Simulation summary

[LAK on r2SCAN geometries] a-In–Ga–Zn–O with cation ratio In:Ga:Zn = 1:3:6, O atom (bonded to 1 Ga and 3 Zn at 1.93 to 2.05 Å), pristine structure from quench run 3 (remark: such values missed their lab check; a learned potential made the glass): quadrupole coupling C_Q of ¹⁷O = 2.40 MHz
[HSE06 on r2SCAN geometries] low-density non-crystalline InGaZnO₄ (mass density 5.53 g/cm³), O atom (bonded to 2 In and 2 Zn at 1.99 to 2.16 Å), pristine structure from quench run 4 (remark: such values missed their lab check; a learned potential made the glass): quadrupole coupling C_Q of ¹⁷O = -1.95 MHz
[r2SCAN meta-GGA] amorphous In-Ga-Zn oxide (In:Ga:Zn = 4:1:1), O atom (bonded to 2 In, 1 Ga and 1 Zn; 2.79 Å from the defect) at an O vacancy (charge 0; the missing O was bonded to 3 In and 1 Ga; nearest metals Ga at 1.5 Å, In at 1.8 Å, In at 2.3 Å, In at 2.8 Å and In at 3.8 Å) (remark: such values missed their lab check; a learned potential made the glass; the sign means little, as η is near 1): quadrupole coupling C_Q of ¹⁷O = 2.25 MHz, field-gradient asymmetry η = 0.93
[r2SCAN meta-GGA] a-Ga₂O₃, O atom (bonded to 3 Ga; 3.97 Å from the defect) at interstitial H (charge -1; as a hydroxyl; nearest metals Ga at 2.4 Å, Ga at 2.7 Å, Ga at 3.6 Å, Ga at 3.7 Å and Ga at 3.7 Å) (remark: such values missed their lab check; a learned potential made the glass; metals trap two of the electrons, and in HSE06 such forms are almost never as stable as charge +1): quadrupole coupling C_Q of ¹⁷O = 5.06 MHz, field-gradient asymmetry η = 0.46
[r2SCAN meta-GGA] a-In–Ga–Zn–O with cation ratio In:Ga:Zn = 1:1:4, O atom (bonded to 5 Zn; to 4 Zn without the defect; 2.77 Å from the defect) at interstitial H (charge -1; as H on metal; nearest metals Zn at 1.6 Å, Zn at 2.0 Å, Zn at 2.5 Å, Zn at 2.7 Å and Zn at 3.1 Å) (remark: such values missed their lab check; a learned potential made the glass; usually not the lowest form at this charge): quadrupole coupling C_Q of ¹⁷O = 3.56 MHz, field-gradient asymmetry η = 0.18
[r2SCAN with semicore states] a-In–Ga–Zn–O with cation ratio In:Ga:Zn = 2:2:1, O atom (bonded to 2 In and 1 Ga at 1.85 to 2.16 Å), pristine structure from quench run 7 (remark: such values missed their lab check; a learned potential made the glass): quadrupole coupling C_Q of ¹⁷O = 4.20 MHz
[HSE06 on r2SCAN geometries] amorphous In-Zn-O with In:Zn = 5:1, O atom (bonded to 3 In and 1 Zn at 1.97 to 2.39 Å), pristine structure from quench run 1 (remark: such values missed their lab check; a learned potential made the glass): quadrupole coupling C_Q of ¹⁷O = -2.86 MHz
[r2SCAN with semicore states] amorphous In-Zn oxide (In:Zn = 1:5), O atom (bonded to 1 In and 3 Zn at 1.95 to 2.19 Å), defect-free, quenched sample 2 (remark: such values missed their lab check; a learned potential made the glass): quadrupole coupling C_Q of ¹⁷O = -2.48 MHz
[HSE06 on r2SCAN geometries] a-In–Ga–Zn–O with cation ratio In:Ga:Zn = 2:1:2, O atom (bonded to 3 In and 1 Ga at 1.90 to 2.24 Å), pristine structure from quench run 3 (remark: such values missed their lab check; a learned potential made the glass): quadrupole coupling C_Q of ¹⁷O = -1.90 MHz
[r2SCAN meta-GGA] a-In–Ga–Zn–O with cation ratio In:Ga:Zn = 2:3:1, O atom (bonded to 1 In and 2 Ga; 3.01 Å from the defect) at an O vacancy (charge +2; the missing O was bonded to 1 In and 2 Ga; nearest metals In at 2.1 Å, Ga at 2.3 Å, Ga at 2.5 Å, Ga at 2.6 Å and Ga at 3.5 Å) (remark: such values missed their lab check; a learned potential made the glass): quadrupole coupling C_Q of ¹⁷O = -4.20 MHz, field-gradient asymmetry η = 0.74
[r2SCAN meta-GGA] a-In–Ga–Zn–O with cation ratio In:Ga:Zn = 5:1:3, O atom (bonded to 2 In, 1 Ga and 1 Zn; to 2 In and 1 Ga without the defect; 2.87 Å from the defect) at an O vacancy holding two H (charge 0; as two H on metals; the missing O was bonded to 3 In and 1 Ga; nearest metals Ga at 1.9 Å, In at 2.3 Å, In at 2.3 Å, In at 2.4 Å and In at 3.5 Å) (remark: such values missed their lab check; a learned potential made the glass): quadrupole coupling C_Q of ¹⁷O = 3.22 MHz, field-gradient asymmetry η = 0.67
[HSE06 on r2SCAN geometries] amorphous In-Ga-O with In:Ga = 3:1, O atom (bonded to 3 In; 3.21 Å from the defect) at interstitial H (charge -1; as a hydroxyl; nearest metals In at 2.6 Å, In at 2.7 Å, In at 2.8 Å, In at 2.9 Å and In at 3.1 Å) (remark: such values missed their lab check; a learned potential made the glass; it may ionize in a larger cell; metals trap two of the electrons, and in HSE06 such forms are almost never as stable as charge +1): quadrupole coupling C_Q of ¹⁷O = 5.46 MHz
[r2SCAN meta-GGA] a-In–Ga–Zn–O with cation ratio In:Ga:Zn = 1:2:1, O atom (bonded to 2 Ga and 1 Zn at 1.83 to 1.95 Å), pristine structure from quench run 2 (remark: such values missed their lab check; a learned potential made the glass): quadrupole coupling C_Q of ¹⁷O = 3.88 MHz, field-gradient asymmetry η = 0.49
[LAK on r2SCAN geometries] a-In–Ga–Zn–O with cation ratio In:Ga:Zn = 1:1:2, O atom (bonded to 3 Ga; 3.79 Å from the defect) at interstitial H (charge -1; as a hydroxyl; nearest metals Ga at 2.4 Å, In at 2.7 Å, In at 2.8 Å, Zn at 3.0 Å and In at 3.0 Å) (remark: such values missed their lab check; a learned potential made the glass; it may ionize in a larger cell; metals trap two of the electrons, and in HSE06 such forms are almost never as stable as charge +1; includes a lasting rearrangement of the glass): quadrupole coupling C_Q of ¹⁷O = 5.34 MHz
[LAK on r2SCAN geometries] amorphous In-Ga oxide (In:Ga = 1:5), O atom (bonded to 2 In and 2 Ga; 3.97 Å from the defect) at interstitial H (charge -1; as H on metal; nearest metals Ga at 1.7 Å, In at 2.3 Å, Ga at 2.5 Å, In at 2.8 Å and In at 3.1 Å) (remark: such values missed their lab check; a learned potential made the glass; usually not the lowest form at this charge): quadrupole coupling C_Q of ¹⁷O = -2.83 MHz
[LAK on r2SCAN geometries] a-In–Ga–Zn–O with cation ratio In:Ga:Zn = 1:3:2, O atom (bonded to 2 In, 1 Ga and 1 Zn; 3.49 Å from the defect) at an O vacancy holding one H (charge +1; as H on metal; the missing O was bonded to 1 In, 1 Ga and 1 Zn; nearest metals Zn at 1.8 Å, In at 2.2 Å, Ga at 2.7 Å, Zn at 3.3 Å and Zn at 3.7 Å) (remark: such values missed their lab check; a learned potential made the glass): quadrupole coupling C_Q of ¹⁷O = -2.97 MHz
[r2SCAN meta-GGA] amorphous In-Ga-Zn oxide (In:Ga:Zn = 2:1:1), O atom (bonded to 2 In, 1 Ga and 1 Zn; 3.82 Å from the defect) at interstitial H (charge +1; as a hydroxyl; nearest metals Zn at 2.5 Å, In at 2.6 Å, In at 2.7 Å, In at 2.9 Å and In at 3.2 Å) (remark: such values missed their lab check; a learned potential made the glass): quadrupole coupling C_Q of ¹⁷O = 3.28 MHz, field-gradient asymmetry η = 0.13
[r2SCAN meta-GGA] amorphous In-Zn-O with In:Zn = 1:1, O atom (bonded to 3 In and 1 Zn; 3.63 Å from the defect) at an O vacancy holding two H (charge +2; as one H on metal and a hydroxyl; the missing O was bonded to 2 In and 1 Zn; nearest metals Zn at 1.9 Å, In at 2.0 Å, In at 2.3 Å, In at 3.2 Å and In at 3.4 Å) (remark: such values missed their lab check; a learned potential made the glass): quadrupole coupling C_Q of ¹⁷O = 1.78 MHz, field-gradient asymmetry η = 0.18
[LAK on r2SCAN geometries] amorphous In-Ga-Zn oxide (In:Ga:Zn = 3:1:2), O atom (bonded to 1 In, 1 Ga and 2 Zn; 3.50 Å from the defect) at interstitial H (charge +1; as a hydroxyl; nearest metals Ga at 2.7 Å, In at 2.8 Å, In at 2.8 Å, In at 2.8 Å and Zn at 2.9 Å) (remark: such values missed their lab check; a learned potential made the glass; includes a lasting rearrangement of the glass; the sign means little, as η is near 1): quadrupole coupling C_Q of ¹⁷O = -2.28 MHz
[r2SCAN meta-GGA] amorphous In-Ga oxide (In:Ga = 1:1), O atom (bonded to 1 In and 2 Ga at 1.87 to 2.02 Å), defect-free, quenched sample 3 (remark: such values missed their lab check; a learned potential made the glass): quadrupole coupling C_Q of ¹⁷O = 5.09 MHz, field-gradient asymmetry η = 0.57
[LAK on r2SCAN geometries] amorphous In-Ga-Zn oxide (In:Ga:Zn = 3:1:1), O atom (bonded to 4 In; 3.09 Å from the defect) at interstitial H (charge +1; as a hydroxyl; nearest metals In at 2.6 Å, In at 2.7 Å, In at 2.8 Å, Ga at 2.8 Å and In at 3.0 Å) (remark: such values missed their lab check; a learned potential made the glass; the sign means little, as η is near 1): quadrupole coupling C_Q of ¹⁷O = 0.91 MHz
[LAK on r2SCAN geometries] a-In–Ga–Zn–O with cation ratio In:Ga:Zn = 5:1:6, O atom (bonded to 2 In and 1 Zn at 1.94 to 2.08 Å), pristine structure from quench run 3 (remark: such values missed their lab check; a learned potential made the glass; the sign means little, as η is near 1): quadrupole coupling C_Q of ¹⁷O = -3.82 MHz